Ba2SrInO (space group P4/mmm), neutral In vacancy, 40-atom cell, from the pure elements
functional: r²SCAN+SOC
remark: doubtful
formation energy: 1.8 eV

CaThBr$_{6}$ (space group Pmma, #51)
functional: r²SCAN+D3(BJ)
remark: doubtful
electron effective mass: 5.19 mₑ